Calculated properties

## InGaZnO4 quenched into the amorphous state at 270 K ps⁻¹, O atom (bonded to 1 In and 2 Ga at 1.86 to 2.23 Å), pristine, quenched model 3
r2SCAN results
remark: such values missed their lab check; a learned potential made the glass
¹⁷O quadrupole coupling constant (C_Q): 5.40 MHz
quadrupolar asymmetry: 0.10